DFT results

the elementary step CH3CH2CH2CH* + * → CH3CH2CH2C* + H* on Ir(100) was studied in rev-vdW-DF2 (remark: this method missed its lab check), where its activation energy from the adsorbed reactant equals 0.17 eV.
the reaction N2H4* → 2 NH2* on Mo(110) precovered with 2.3 (EtCp) per nm² (1.75 nm² cell) was studied in rev-vdW-DF2 (remark: this method missed its lab check on clean surfaces' barriers), where its activation energy from the adsorbed reactant equals 0.29 eV and its reverse activation barrier from the separately adsorbed products equals 3.10 eV.
Within rev-vdW-DF2, the reaction RhCp(CO)2* → Rh(cyclo[CCHCHCHCH])(CO)2* + H* on Rh(211) precovered with 1.7 (Cp) per nm² (1.78 nm² cell) (remark: this method missed its lab check on clean surfaces' barriers; the layer rearranges into a higher form than its reference, and a lower one may exist; an adsorbate's ring lies on the surface, and has nearly left its metal; the search may have missed a lower arrangement of the layer; the barrier may be too low, as DFT didn't follow the whole path; DFT didn't follow the whole path; the saddle is mainly another motion than the bond's breaking) is found to have an activation energy from the adsorbed reactant of 0.64 eV.
the decomposition of adsorbed Ru(CO)4 to adsorbed Ru(CO)3 and CO over the ruthenium (0001) surface with 7.9 preadsorbed CO per square nanometer (1.02 nm² cell) was studied in rev-vdW-DF2 (remark: this method missed its lab check on clean surfaces' barriers; a ligand is bound by another atom than usual; only an estimate, as no saddle converged), where its activation energy from the adsorbed reactant equals 0.27 eV.
the cyclo[CH2CH2CH2CH2CH2CH](a) → cyclo[CH2CH2CH2CH2CHCH](a) + H(a) step on a Mo5Si3(110) slab with Si termination was studied in optB88-vdW//rev-vdW-DF2 (remark: the same calculation in rev-vdW-DF2 missed its lab check; the barrier may be too low, as DFT didn't follow the whole path), where its activation energy from the adsorbed reactant equals 1.18 eV.
Within optB88-vdW//rev-vdW-DF2, SiI3* dissociation to SiI2* + I* over Si-terminated HfSi(210) (lattice constants b < c < a) (remark: the same calculation in rev-vdW-DF2 missed its lab check; an adsorbate has partly split; further bonds break past the saddle) is found to have an activation energy from the adsorbed reactant of 0.01 eV.
Within r2SCAN+rVV10//rev-vdW-DF2, the reaction Ni(CH2CHCH)(Cp)* → Ni(Cp)* + CH2CHCH* on Al-terminated Ni2Al3(10-11) (remark: the same calculation in rev-vdW-DF2 missed its lab check) is found to have an activation energy from the adsorbed reactant of 0.13 eV.
the reaction Al(CH3CH(CH2)CH3)2(dmap)* → Al(CH3CH(CH2)CH3)2* + dmap* on Al-terminated NiAl(100) (dmap: 1-dimethylamino-2-propoxide) was studied in rev-vdW-DF2 (remark: this method missed its lab check), where its activation energy from the adsorbed reactant equals 0.74 eV and its transition-state level on the energy profile, with the gas-phase reactant as zero equals -1.87 eV.
Within rev-vdW-DF2, the reaction Ni(CH3N(CH3)CH2CHN(CH3)CH3)Cl2* → NiCl2* + CH3N(CH3)CH2CHN(CH3)CH3* on Ni/Si-terminated NiSi(010) (axes b < a < c) (remark: this method missed its lab check; further bonds break past the saddle) is found to have an activation energy from the adsorbed reactant of 0.13 eV.
the reaction AlH3(N(CH3)3)* → AlH2(N(CH3)3)* + H* on Al-terminated Al3Ta(110) precovered with 7.2 Br per nm² (1.4 nm² cell) was studied in r2SCAN+rVV10//rev-vdW-DF2 (remark: the same calculation in rev-vdW-DF2 missed its lab check on clean surfaces' barriers; the surface itself rearranges; the layer has a lower arrangement that the search missed; may include a further rebuilding of the surface), where its activation energy from the adsorbed reactant equals 0.63 eV.
the surface reaction SiH3N(C(CH3)(NCH(CH3)2))(CH(CH3)2)(ads) → iPr-amd(ads) + SiH3(ads) on NiSi2(111) with Si termination (iPr-amd: N,N'-diisopropylacetamidinate) was studied in optB88-vdW//rev-vdW-DF2 (remark: the same calculation in rev-vdW-DF2 missed its lab check; a lower, chelated state may have been missed), where its activation energy from the adsorbed reactant equals 0.41 eV.
Within r2SCAN+rVV10//rev-vdW-DF2, SiF2I2* → SiF2I* + I* on the Mo/Si-terminated (110) surface of tetragonal MoSi2 (remark: the same calculation in rev-vdW-DF2 missed its lab check) is found to have an activation energy from the adsorbed reactant of 0.06 eV and a transition-state level on the energy profile, with the gas-phase reactant as zero of -2.04 eV.
Within optB88-vdW//rev-vdW-DF2, the reaction SiH3I* → SiH2I* + H* on Co/Si-terminated CoSi2(110) (remark: the same calculation in rev-vdW-DF2 missed its lab check; it probably has a faster way to split) is found to have an activation energy from the adsorbed reactant of 0.12 eV and a transition-state level on the energy profile, with the gas-phase reactant as zero of -1.24 eV.
Within r2SCAN+rVV10//rev-vdW-DF2, adsorbed CH3N(CH2)CH3 → adsorbed CH3N(CH2)CH2 + adsorbed H on θ-CuAl2(101) with Al/Cu termination (remark: the same calculation in rev-vdW-DF2 missed its lab check) is found to have an activation energy from the adsorbed reactant of 1.12 eV.
Within optB88-vdW//rev-vdW-DF2, the reaction SiH3Cl* → SiH3* + Cl* on Si-terminated C54-TiSi2(111) precovered with 10.3 CH3 per nm² (1.36 nm² cell) (remark: the same calculation in rev-vdW-DF2 missed its lab check on clean surfaces' barriers; the surface itself rearranges; the layer rearranges into a lower form than its reference; the layer has a lower arrangement that the search missed; counts from the reactant's rearranged layer; the top may be too high, as its layer is in a higher form than the reactant's; may include a further rebuilding of the surface; the barrier may be too low, as DFT didn't follow the whole path) is found to have an activation energy from the adsorbed reactant of 2.65 eV.
Within rev-vdW-DF2, the reaction RuH2(PF3)4* → RuH(PF3)4* + H* on Al-terminated RuAl(100) precovered with 4.3 C2H5 per nm² (1.61 nm² cell) (remark: this method missed its lab check on clean surfaces' barriers; an adsorbed state may be short-lived; only a state on top of the layer, and a chemisorbed one may have been missed; the program warned about an electronic state) is found to have an activation energy from the adsorbed reactant of 1.29 eV.
CH3OH* → CH3* + OH* on the Si-terminated ZrSi2(021) surface (c < a < b) was studied in r2SCAN+rVV10//rev-vdW-DF2 (remark: the same calculation in rev-vdW-DF2 missed its lab check; a lower path, on which other bonds change too, may exist), where its activation energy from the adsorbed reactant equals 1.37 eV and its transition-state level on the energy profile, with the gas-phase reactant as zero equals 0.57 eV.